Calculated properties

Formula & System & Method & Remark & Result \\
\hline
a free-standing (211) film of 5 cation layers cut from antipolar orthorhombic (Pbca) HfO2 & indexed on a 10.0 × 5.2 × 5.0 Å cell, with 3 HF taken up on each face per 89 Å² cell & r2SCAN+rVV10 & the same calculation in HSE06 missed its lab check; sensitive to the arrangement of H; the k-mesh can miss a band edge & ionisation energy (from the bulk band edge, mean of both faces) 8.04 eV \\
amorphous In-Ga-Zn oxide (In:Ga:Zn = 10:1:1) & In atom (bonded to 6 O at 2.06 to 2.49 Å), defect-free, quenched sample 7 & HSE06 on r2SCAN geometries & such values missed their lab check, which had only other elements; a learned potential made the glass & quadrupole coupling C_Q of ¹¹⁵In -176 MHz \\
reaction Ru(acac)3* → Ru(CH3C(O)CC(CH3)O)(acac)2* + H* on Al-terminated RuAl(100) precovered with 2.5 CH3 per nm² & 1.61 nm² cell, acac: acetylacetonate & harmonic transition-state theory on rev-vdW-DF2 & this method missed its lab check on clean surfaces' barriers; any barrier to entering the layer is left out; may be too fast, as any rise to the separated fragments isn't counted & log10 of the reaction probability per collision from the gas (300 °C, if the layer doesn't block it) 0.0 \\
(111) CaF$_{2}$ & ligand transfer F* + HCl → Cl* + HF, which hands Cl to a top Ca atom (originally bonded to 7 F), surface area of 1.52 nm² per cell & HSE06-D3(BJ)//r2SCAN+rVV10 & r2SCAN+rVV10 missed its lab check on barriers; a higher saddle may lie on the way & activation barrier (from the adsorbed state) 0.09 eV; transition-state energy (relative to the separated reactants) -0.38 eV; reverse barrier (from the adsorbed products) 0.34 eV \\